Calculated properties

heavily Ga-doped Si₃Ge (P-4m2) with 3.12% substitution on the Ge sublattice (3.8×10²⁰ cm⁻³), ordered alloy, periodic array of neutral dopants, at the undoped r2SCAN lattice, no spin-orbit coupling by LAK on r2SCAN geometries (remark: not checked against measurements) => ratio of doped to pristine band group velocity at the Fermi level, with supercell folding corrected for 0.97, unfolded-band spectral weight at k_F 91 %, proportion of the band's wavefunction weight on Ga sites at E = E_F 4.0 %, percentage contribution of the replaced atom to the undoped band at the Fermi level 1.1 %
beta-Ga₂O₃ (C2/m) containing 3.2×10²¹ tantalum atoms per cubic centimeter in place of 8.33% of its gallium atoms, periodic array of neutral dopants, site beside 6 O, at the undoped r2SCAN lattice, no spin-orbit coupling by TASK on r2SCAN geometries (remark: not checked against measurements; dopant states pin the Fermi level, so the carrier count is an estimate) => band velocity relative to the undoped band's (corrected for the array's band folding, conduction band, at the level that 0.5 electrons per dopant would reach) 0.95, spectral weight kept by the unfolded band (conduction band, at the level that 0.5 electrons per dopant would reach) 86 %, share of the band on Ta (conduction band, at the level that 0.5 electrons per dopant would reach) 7.3 %, share of the band on the replaced atom before doping (conduction band, at the level that 0.5 electrons per dopant would reach) 4.2 %
SiGe (F-43m) with Al on 3.12% of the Ge sites (7.3×10²⁰ cm⁻³), ordered alloy, periodic array of neutral dopants, at the undoped r2SCAN lattice, no spin-orbit coupling by LAK on r2SCAN geometries (remark: not checked against measurements) => ratio of doped to pristine band group velocity at the Fermi level, with supercell folding corrected for 0.98, unfolded-band spectral weight at k_F 92 %, proportion of the band's wavefunction weight on Al sites at E = E_F 2.9 %, percentage contribution of the replaced atom to the undoped band at the Fermi level 1.8 %
2H-WSe2 (P63/mmc) with Ta on 4.17% of the W sites (6.7×10²⁰ cm⁻³), bulk layered crystal, periodic array of neutral dopants, at the undoped r2SCAN+rVV10 lattice, no spin-orbit coupling by r2SCAN on r2SCAN+rVV10 geometries (remark: not checked against measurements) => ratio of doped to pristine band group velocity at the Fermi level, with supercell folding corrected for 0.95, unfolded-band spectral weight at k_F 84 %, proportion of the band's wavefunction weight on Ta sites at E = E_F 6.3 %, percentage contribution of the replaced atom to the undoped band at the Fermi level 3.1 %
In-site-doped InGaZnO₄ (R3m, Sb/(Sb + In) = 6.25 at.%, N_Sb = 7.7×10²⁰ cm⁻³), crystal with Ga and Zn in separate layers, periodic array of neutral dopants, at the undoped r2SCAN lattice, no spin-orbit coupling by LAK on r2SCAN geometries (remark: not checked against measurements) => zone-folding-corrected conduction-band group velocity relative to the undoped band's, at the Fermi level that one electron per dopant would give 0.98, fraction of spectral weight remaining in the unfolded conduction band at the one-electron-per-dopant filling level 80 %, projection of the conduction band onto Sb atoms at the Fermi energy for one electron per dopant atom 3.7 %, projection of the pristine host conduction band onto the atom the dopant replaces, at the Fermi energy assuming one electron per dopant 1.8 %
GaN (P63mc) with Be on 6.25% of the Ga sites (2.7×10²¹ cm⁻³), periodic array of neutral dopants, at the undoped r2SCAN lattice, no spin-orbit coupling by r²SCAN (remark: not checked against measurements) => ratio of doped to pristine band group velocity at the Fermi level, with supercell folding corrected for 0.95, unfolded-band spectral weight at k_F 77 %, proportion of the band's wavefunction weight on Be sites at E = E_F 1.4 %, percentage contribution of the replaced atom to the undoped band at the Fermi level 1.5 %
monoclinic β-Ga₂O₃ (C2/m) with 2.5% of the Ga atoms replaced by Ce (9.5×10²⁰ cm⁻³), periodic array of neutral dopants, site beside 6 O, at the undoped r2SCAN lattice, no spin-orbit coupling by TASK on r2SCAN geometries (remark: not checked against measurements; dopant states pin the Fermi level, so the carrier count is an estimate) => band velocity relative to the undoped band's (corrected for the array's band folding, conduction band, at the level that 0.5 electrons per dopant would reach) 0.99, spectral weight kept by the unfolded band (conduction band, at the level that 0.5 electrons per dopant would reach) 92 %, share of the band on Ce (conduction band, at the level that 0.5 electrons per dopant would reach) 2.2 %, share of the band on the replaced atom before doping (conduction band, at the level that 0.5 electrons per dopant would reach) 1.4 %
O-substituted GaN (P63mc, N-site dopant fraction 2.08%, dopant density 9.2×10²⁰ cm⁻³), periodic array of neutral dopants, at the undoped r2SCAN lattice, no spin-orbit coupling by r²SCAN (remark: not checked against measurements) => ratio of doped to pristine band group velocity at the Fermi level, with supercell folding corrected for 0.98, unfolded-band spectral weight at k_F 89 %, proportion of the band's wavefunction weight on O sites at E = E_F 3.0 %, percentage contribution of the replaced atom to the undoped band at the Fermi level 1.4 %